{"compound": "CaPd2As2", "space_group": "I4/mmm", "method": "RPBE", "atomic volume [Å^3/atom]": 20.1}
{"compound": "Pd₅PtFeMn", "space_group": "Pmmm", "method": "PBEsol", "remark": "doubtful", "net magnetic moment μ [μB per atom]": 1.08}
{"compound": "cubic zirconia", "space_group": "Fm3̄m", "system": "at 3 GPa", "method": "PBEsol", "electron effective mass [m0]": 0.75}
{"compound": "MgPd₂Sr₂", "space_group": "C2/c", "method": "MACE-MPA-0 (machine-learned potential)", "B_0 [GPa]": 39}
{"compound": "AuAg", "space_group": "R3̄m", "method": "r2SCAN", "atomic volume [Å^3/atom]": 17.4}
{"compound": "GeSn3Zn2O6", "space_group": "P4mm", "method": "r2SCAN+rVV10", "atomic volume [Å^3/atom]": 16.3}
{"compound": "NbTiGe₂Si₂", "space_group": "C2", "system": "+1.5% shear strain between [100] and [010]", "method": "PET-OMAD-S (machine-learned potential)", "ΔE vs. the undeformed cell [meV atom⁻¹]": 0.992, "shear stress τ [GPa]": 1.462}
{"compound": "NbLaCa₂O₆", "space_group": "Fm3̄m", "method": "PBEsol", "theoretical density [g/cc]": 4.393, "average nearest-neighbor distance [angstrom]": 2.208, "lattice parameter along the a axis [angstrom]": 8.513, "average Ca-site bond length (12 nearest neighbors) [angstrom]": 3.014}